Simulation summary

Within SevenNet-0 (machine-learned potential), Al2 Cu1 Ir1 in P6_3mc, No. 186 (uniaxial strain ε = +1.2% along [1-100]) is found to have a volume of 14.7 Å³/atom.
Within PBE+D3(BJ), S4 Ta1 W1 in P-6m2, No. 187 (uniaxial strain ε = +0.8% along [11-20]) is found to have a calculated band gap of 0.00 eV.
Ba1 O6 Sn1 Sr1 Zr1 in F-43m, No. 216 was studied in PBEsol, where its calculated band gap equals 4.20 eV.
Within HSE06@PBE, a sheet of HfSSe (+0.8% biaxial strain in its plane) is found to have an ionization energy of 6.29 eV.
Within PBE, Hf1 Si1 Te1 in P4/nmm, No. 129 (remark: doubtful: it includes the strain energy of another functional's geometry) is found to have an energy of formation of -0.69 eV/atom.
Within PBE+D3(BJ), VSn3S6Se2 in P2/m (+0.8% biaxial strain in the (001) plane) is found to have a calculated band gap of 0.00 eV.
Cd4 S2 Se1 Te1 in R3m, No. 160 (+2% (0001) biaxial strain, out-of-plane dimension fixed) was studied in PET-OMat-S (machine-learned potential), where its energy relative to the unstrained cell equals 7.168 meV/atom and its mean in-plane stress, positive in tension equals 1.861 GPa.
Al2 Lu1 O6 Y1 in P4/mmm, No. 123 (at 6 GPa) was studied in LDA, where its calculated smallest direct gap equals 3.525 eV.
La1 Lu1 Ru6 Si4 in P6/mmm, No. 191 (-3% (0001) biaxial strain, out-of-plane dimension fixed) was studied in r2SCAN, where its density of states within about 0.4 eV of the Fermi level equals 0.718 states/eV per atom and its mean in-plane stress, positive in tension equals -14.63 GPa.
PbAl2ZrO6 in P4/mmm was studied in LDA, where its mean electron mass equals 0.68 m_e.
Ga2 La3 Lu3 O10 in Fmm2, No. 42 (same cell size and shape as Eu3La3Ga2O10) was studied in HSE06, where its calculated band gap equals 1.52 eV.
K2PbCuCl6 in Fm-3m was studied in revPBE, where its volume equals 30.3 Å³/atom.